First-principles data

GaPd$_{6}$Zr [#123], In$_\text{Pd}$ defect (next to 2 Ga, 8 Pd and 2 Zr), substituted fraction x = 1/24; HSE06 (remark: doubtful: it includes the strain energy of another functional's geometry); substitution energy 0.05 eV